Calculated properties

formula; space group; method; result
perovskite LiNiH3; -; PBEsol; 300 K nanowire resistivity for a square cross section 8 nm on a side 9.6 uOhm cm
Li3(NO2)(NO3)2; P1, No. 1; r2SCAN+D4; volume per atom 10.2 Å³/atom